First-principles data

crystal, space group, case, functional, remark, result
copper (Cu), Fm-3m, "interstitial nitrogen atom paired with a substitutional sulfur atom on the copper site, 108-site supercell", RPBE on rescaled r2SCAN geometries, not checked against measurements, E_bind for the most energetically favourable geometry found (positive if bound) 0.162 eV
Al, Fm-3m, "N-O pair (interstitial N and interstitial O), 108-site supercell, 2.75 Å apart, sharing 1 host neighbour, N beside 4 Al, O beside 4 Al", RPBE on rescaled r2SCAN geometries, "not checked against measurements; takes r2SCAN's k-mesh correction, which is too large for this functional; the interaction reaches far, so further shells and periodic images may matter", "E_bind (> 0 attractive, < 0 repulsive) 0.318 eV"